DFT results

With r2SCAN on r2SCAN+rVV10 geometries, we obtain for the adsorbed product of the step O-H* + VOCl3 → O-VOCl2* + HCl on (0001)-oriented α-Al2O3 with its surface hydroxylated to 15.3 bridging OH per nm² (adsorbed at an areal density of 0.73/nm²) (remark: the product may have lower forms) a change in the vacuum energy level from the adsorbate-free to the adsorbate-covered surface of 1.34 eV.
With r2SCAN on r2SCAN+rVV10 geometries, we obtain for the adsorbed product of the step O-H* + TiCl4 → O-TiCl3* + HCl on hydroxylated bixbyite Y2O3(111) surface with 3.1 bridging OH groups per nm² (adsorbed at an areal density of 0.52/nm²) (remark: the product may have lower forms) a change in the vacuum energy level from the adsorbate-free to the adsorbate-covered surface of 1.26 eV.
With r2SCAN on r2SCAN+rVV10 geometries, we obtain for intact adsorbed CF3COOH on α-cristobalite SiO2(101) with 2.4 OSiMe3 and 2.4 OH per nm² (coverage 0.61 per nm²) (remark: one of several forms of this termination; at best metastable, as a reacted form is lower) a change in the vacuum energy level from the adsorbate-free to the adsorbate-covered surface of 0.23 eV.
With r2SCAN on r2SCAN+rVV10 geometries, we obtain for intact adsorbed MeOH on pristine GaN(10-10) (adsorbed at an areal density of 1.01/nm²) (remark: at best metastable, as a reacted form is lower) a change in the vacuum energy level from the adsorbate-free to the adsorbate-covered surface of -0.90 eV.
Calculations on adsorbed atomic O on pristine InP(110) (adsorbed at an areal density of 0.68/nm²) with r2SCAN on r2SCAN+rVV10 geometries yield a change in the vacuum energy level from the adsorbate-free to the adsorbate-covered surface of 0.25 eV.
Calculations on the adsorbed product of the step O-H* + O-Zr(NMe2)3* → (O)2Zr(NMe2)2* + HNMe2 (earlier: Zr(NMe2)4 binds at O-H and loses NMe2 as HNMe2) on OH-terminated amorphous InGaZnO4 (6.9 OH nm⁻²) (adsorbed at an areal density of 0.86/nm²) with r2SCAN on r2SCAN+rVV10 geometries (remark: one small patch, and a learned potential made the glass; the surface is metastable, as it has a lower form; the product may have lower forms) yield a change in the vacuum energy level from the adsorbate-free to the adsorbate-covered surface of -0.17 eV.
With r2SCAN on r2SCAN+rVV10 geometries, we obtain for intact adsorbed SnCl4 on hydroxylated m-HfO2(-111) with terminal and bridging OH coverages of 2.3 and 2.3 nm⁻² (adsorbed at an areal density of 0.76/nm²) (remark: a bond of the surface opens) a change in the vacuum energy level from the adsorbate-free to the adsorbate-covered surface of 0.48 eV.
With r2SCAN on r2SCAN+rVV10 geometries, we obtain for the adsorbed product of the step Si2Cl6 → SiCl3* + SiCl3* (SiCl3 = trichlorosilyl) on bare Ge(100), with buckled dimers (p(2×2)) (coverage 0.78 per nm²) (remark: the product may have lower forms) a change in the vacuum energy level from the adsorbate-free to the adsorbate-covered surface of 0.33 eV.